First-principles data

compound; symmetry; theory; remark; result
Al on AlSb(110); -; r2SCAN meta-GGA; -; γ_int 1.01 J m⁻²
rhombohedral Bi₂Se₃(0001)/cubic Na₂Se(111) interface; -; r²SCAN+rVV10 with HSE06 band edges; -; "valence band lineup (Bi₂Se₃ measured from Na₂Se) -0.667 eV; conduction band lineup (Bi₂Se₃ measured from Na₂Se) -3.39 eV"
hexagonal C(0001) on hexagonal WS₂(0001); -; r²SCAN+rVV10 with HSE06 band edges; this method failed a lab check: a barrier's change between two metals on one substrate; "ΦBn 0.391 eV; ΦBp 1.11 eV"
tetragonal PbTiO₃(100) on a cubic LaAlO₃(110) substrate; -; r²SCAN+rVV10; -; "W_sep 1.86 J m⁻²; closest atomic contact across the interface 1.91 angstrom; interfacial dipole -0.0662 eV"
Ia-3 In2O3(100) on Fm-3m PbSe(100); -; r²SCAN+rVV10 with HSE06 band edges; -; "valence band lineup (In₂O₃ measured from PbSe) -2.84 eV; conduction band lineup (In₂O₃ measured from PbSe) -0.544 eV"
tetragonal FePd(101) on tetragonal Ag₄SiO₄(110); -; r²SCAN+rVV10 with HSE06 band edges; this method failed a lab check: a barrier's change between two metals on one substrate; "ΦBn 0.392 eV; ΦBp 1.41 eV"
Ga₀.₆₂₅In₀.₃₇₅P/ZnTe₀.₁₈₇₅Se₀.₈₁₂₅ heterojunction, pseudomorphic on GaAs(110); -; HSE06 + SOC; -; "valence band lineup (Ga0.625In0.375P measured from ZnTe0.1875Se0.8125) 0.116 eV; calculated energy gap of Ga0.625In0.375P 1.93 eV; calculated energy gap of ZnTe0.1875Se0.8125 2.02 eV"
rhombohedral NaErS₂(101̄4) on a hexagonal MoSe₂(0001) substrate; -; r²SCAN+rVV10; -; "W_sep 0.332 J m⁻²; closest atomic contact across the interface 3.51 angstrom; interfacial dipole -0.0682 eV"
tetragonal PtTl₂; I4/mcm; r2SCAN meta-GGA; -; "shear modulus G 23 GPa; Young's modulus 63 GPa"
P63/mmc Nb2AlC(0001) on P-31m SrSb2O6(10-11), fit 3; -; r²SCAN+rVV10; -; "closest atomic contact across the interface 2.01 angstrom; interfacial dipole 0.0322 eV"
I4/mmm Bi2O2Se(112) on Cmcm KCuO2(010); -; r²SCAN+rVV10 with HSE06 band edges; -; "valence band lineup (Bi₂O₂Se measured from KCuO₂) 1.39 eV; conduction band lineup (Bi₂O₂Se measured from KCuO₂) -0.606 eV"
cubic V₃Si(110) on an orthorhombic BaMgF₄(010) substrate; -; r²SCAN+rVV10; this method failed a lab check: work of separation; W_sep 0.777 J m⁻²
Im-3m Na(100) on Fm-3m MgO(100); -; r²SCAN+rVV10; -; "closest atomic contact across the interface 2.56 angstrom; interfacial dipole 0.813 eV"
tetragonal CrO₂(100) on a cubic CaS(100) substrate; -; r²SCAN+rVV10; this method failed a lab check: work of separation; W_sep 0.663 J m⁻²
a-ZrO₂–Ti₃Mn interface; -; r2SCAN meta-GGA; "a learned potential made the glass; this method failed a lab check: effective work function on HfO₂"; gate electrode EWF 3.79 eV
tetragonal ScPO₄(110) on a tetragonal KN₃(101) substrate; -; r²SCAN+rVV10; -; "W_sep 0.835 J m⁻²; closest atomic contact across the interface 2.27 angstrom; interfacial dipole 1.32 eV"